DFT results

Q: What does PET-MAD-S 1.6 (machine-learned potential) give for Cd3Zn2Se4Te (space group Cm, monoclinic) (at p = 6 GPa)?
A: The lowest optical phonon at the zone centre (negative if imaginary) is 27.03 cm⁻¹.

Q: What does DFT-PBEsol give for MgLa2 (space group Cmcm, orthorhombic) (remark: without LO-TO splitting)?
A: The highest zone-center phonon is 194 cm⁻¹.

Q: What does DD-RSH-CAM give for Al2SSe2 (space group C2/m, monoclinic)?
A: The theoretical band gap is 2.08 eV.

Q: What does SevenNet-l3i5 (machine-learned potential) give for Ti3GaN2 (space group P63/mmc, hexagonal)?
A: The shear modulus (Hill average) is 97.68 GPa, the Young's modulus (Hill average) is 254.6 GPa, the elastic constant C11 is 342.1 GPa, the elastic constant C12 is 149.1 GPa, the elastic constant C13 is 144.5 GPa and the elastic constant C33 is 382.7 GPa.